Computed values

In₆Te₃SeS₂, two-dimensional structure by DFT (r2SCAN) => length of lattice vector a 4.143 Å, b 21.34 Å, ⟨d_NN⟩ 2.657 Å, height difference Δz between the highest and lowest atoms 5.855 Å
hexagonal InTaC₂ (space group P6₃mc), on the lattice of InVC2 by DFT (PBEsol) (remark: without LO-TO splitting) => highest optical phonon frequency at Γ 926 cm⁻¹
MgZn2O3 (space group R3), at 10 GPa by DFT (PBEsol) => mean atomic volume 11.1 Å³ per atom
monoclinic HfVO₄ (space group P2₁), +3% biaxial strain in the (010) plane by PET-OMat-S (machine-learned potential) => strain energy 15.97 meV/atom, average in-plane normal stress (+ tensile, − compressive) 7.244 GPa